Simulation summary

## self-standing TiO2(100) film of 6 cationic layers derived from the bulk brookite structure, indices based on a 9.2 × 5.4 × 5.1 Å unit cell, F substituted for 1 O per 28 Å² on each face, 2 F per O removed
r2SCAN+rVV10 results
remark: not checked against measurements; these methods wrongly put other TiO2 phases below rutile
energy relative to the bulk rutile (P42/mnm) phase and free HF and H2O at 0 K: 70.8 meV per cation
energy of the parent bulk crystal relative to bulk rutile (P42/mnm): -15.8 meV per cation